- W4Mn3 in R-3m, #166, at the lattice parameters of W4Mo3: PBEsol calculated bandgap energy 0.00 eV
- Mg5Zn2Se3Te4 in R3m, #160: r2SCAN-L (remark: doubtful: it includes the strain energy of another functional's geometry) E_form -1.01 eV per atom
- C2H10N2OTe3W in P21/c: OFR2 hole effective mass (harmonic mean over directions) 1.270 m₀
- WTi3O8 in Immm, #71: r2SCAN magnetic moment per atom 0.17 Bohr magnetons per atom